First-principles data

## reaction 5 TiCpCl3(g) + 63/2 SiH2I2(g) → Ti5Si3(s) + 5 CpH(g) + 21 SiHI3(g) + 15/2 SiCl2(g) + 37/2 H2(g)
RPBE//rev-vdW-DF2 results
remark: this method missed its lab check, putting depositions too far uphill
reaction energy from total electronic energies: 16.06 eV
ΔG at 200 °C with each gas at 1 bar: 6.92 eV
ΔG at 300 °C with each gas at 1 bar: 5.20 eV
ΔG at 400 °C with each gas at 1 bar: 3.43 eV

## reaction Ni(CH2CHCH2)Cp(g) → Ni(s) + CpH(g) + 1/3 CH3CHCH2(g) + C2H2(g)
RPBE//rev-vdW-DF2 results
remark: this method missed its lab check, putting depositions too far uphill
reaction energy from total electronic energies: 1.42 eV
ΔG at 200 °C with each gas at 1 bar: 0.29 eV
ΔG at 300 °C with each gas at 1 bar: 0.07 eV
ΔG at 400 °C with each gas at 1 bar: -0.14 eV

## reaction 5 Mo((CH3)3CN)2(N(CH3)2)2(g) + 3/2 Si2H6(g) → Mo5Si3(s) + 10 CH3C(CH2)CH3(g) + 20 HCN(g) + 59/2 H2(g)
rev-vdW-DF2 results
remark: this method missed its lab check, putting depositions too far uphill
reaction energy from total electronic energies: 40.73 eV
ΔG at 200 °C with each gas at 1 bar: -2.35 eV
ΔG at 300 °C with each gas at 1 bar: -9.76 eV
ΔG at 400 °C with each gas at 1 bar: -17.23 eV

## the reaction CoH(PF3)4(g) + 2/3 Si3H8(g) → CoSi2(s) + 4 PF3(g) + 19/6 H2(g)
r2SCAN+rVV10//rev-vdW-DF2 results
remark: this method missed its lab check, putting depositions too far uphill
reaction energy from total electronic energies: 1.10 eV
ΔG at 200 °C with each gas at 1 bar: -2.77 eV
ΔG at 300 °C with each gas at 1 bar: -3.49 eV
ΔG at 400 °C with each gas at 1 bar: -4.21 eV

## reaction Ti(N(CH<sub>3</sub>)<sub>2</sub>)4(g) + 2 SiHCl<sub>3</sub>(g) → TiSi<sub>2</sub>(s) + 4 HCN(g) + 4 CH<sub>4</sub>(g) + 6 HCl(g)
rev-vdW-DF2 results
remark: this method missed its lab check, putting depositions too far uphill
reaction energy from total electronic energies: 9.79 eV
ΔG at 200 °C with each gas at 1 bar: 1.45 eV
ΔG at 300 °C with each gas at 1 bar: -0.07 eV
ΔG at 400 °C with each gas at 1 bar: -1.59 eV

## the reaction Cu(hfac)2(g) + 4 Al(CH3)3(g) → CuAl2(s) + 2 Al(hfac)(CH3)2(g) + 8/3 CH3CCH(g) + 20/3 H2(g), hfac: hexafluoroacetylacetonate
rev-vdW-DF2 results
remark: this method missed its lab check, putting depositions too far uphill
reaction energy from total electronic energies: 2.13 eV
ΔG at 200 °C with each gas at 1 bar: -1.96 eV
ΔG at 300 °C with each gas at 1 bar: -2.59 eV
ΔG at 400 °C with each gas at 1 bar: -3.24 eV

## the reaction HfCl4(g) + 4 SiH2Cl2(g) → HfSi2(s) + 2 SiCl2(g) + 8 HCl(g)
optB88-vdW//rev-vdW-DF2 results
remark: this method missed its lab check, putting depositions too far uphill
reaction energy from total electronic energies: 10.11 eV
ΔG at 200 °C with each gas at 1 bar: 6.82 eV
ΔG at 300 °C with each gas at 1 bar: 6.19 eV
ΔG at 400 °C with each gas at 1 bar: 5.55 eV

## WCl5(g) + 5/3 (CH3)2NNH2(g) = W(s) + 5/3 CH3NCH2(g) + 5/6 N2(g) + 5 HCl(g)
optB88-vdW//rev-vdW-DF2 results
remark: this method missed its lab check, putting depositions too far uphill
reaction energy from total electronic energies: 1.81 eV
ΔG at 200 °C with each gas at 1 bar: -2.08 eV
ΔG at 300 °C with each gas at 1 bar: -2.75 eV
ΔG at 400 °C with each gas at 1 bar: -3.43 eV

## MoO<sub>2</sub>Cl<sub>2</sub>(g) + (5/2) SiH<sub>4</sub>(g) ⟶ MoSi<sub>2</sub>(s) + (1/2) SiCl<sub>4</sub>(g) + 3 H<sub>2</sub>(g) + 2 H<sub>2</sub>O(g)
RPBE//rev-vdW-DF2 results
remark: this method missed its lab check, putting depositions too far uphill
reaction energy from total electronic energies: -2.03 eV
ΔG at 200 °C with each gas at 1 bar: -2.66 eV
ΔG at 300 °C with each gas at 1 bar: -2.84 eV
ΔG at 400 °C with each gas at 1 bar: -3.03 eV

## reaction Co(iPr-amd)2(g) + 9/10 (CH3)3CNH2(g) → Co(s) + 9/10 CH3C(CH2)NH2(g) + 39/10 CH3CH2CH3(g) + 6/5 CHCNH2(g) + 14/5 HCN(g), iPr-amd: N,N'-diisopropylacetamidinate
rev-vdW-DF2 results
remark: this method missed its lab check, putting depositions too far uphill
reaction energy from total electronic energies: 5.62 eV
ΔG at 200 °C with each gas at 1 bar: -0.62 eV
ΔG at 300 °C with each gas at 1 bar: -1.80 eV
ΔG at 400 °C with each gas at 1 bar: -2.97 eV

## reaction Sc(MeCp)3(g) + 3 SiH2I2(g) → ScSi(s) + 3 cyclo[C(CH2)CHCHCHCH](g) + 2 SiHI3(g) + 7/2 H2(g)
RPBE//rev-vdW-DF2 results
remark: this method missed its lab check, putting depositions too far uphill
reaction energy from total electronic energies: 4.53 eV
ΔG at 200 °C with each gas at 1 bar: 1.19 eV
ΔG at 300 °C with each gas at 1 bar: 0.61 eV
ΔG at 400 °C with each gas at 1 bar: 0.02 eV

## reaction Ir(cod)Cp(g) + 33/2 O2(g) → Ir(s) + 13 CO2(g) + 3/2 H2(g) + 7 H2O(g), cod: 1,5-cyclooctadiene
rev-vdW-DF2 results
remark: this method missed its lab check, putting depositions too far uphill
reaction energy from total electronic energies: -68.59 eV
ΔG at 200 °C with each gas at 1 bar: -70.94 eV
ΔG at 300 °C with each gas at 1 bar: -71.46 eV
ΔG at 400 °C with each gas at 1 bar: -72.00 eV